formula, symmetry, system, theory, calculated energy gap [eV], expt.
Mg2CdO3, P-3m1, start: r²SCAN, GW (G₀W₀@r2SCAN), 4.35, -
Tl2ZnSiTe4, "I-42m, No. 121", -, HSE06, 0.88, -
Zn2SiSe4, "I-42m, No. 121", -, HSE06, 3.22, -
CrBe8Sn4Si3P16, I-4, -, HSE06, 0.85, -
Ag2MgSiS4, "Pc, No. 7", -, evGW0, 3.65, -
InZr3N2, "P-6m2, No. 187", -, r2SCAN, 0.00, -
BaCuSe2, "P21/c, No. 14", -, HSE06, 1.32, -
vysotskite (PdS), -, -, evGW0, 0.69, band gap 1.6 eV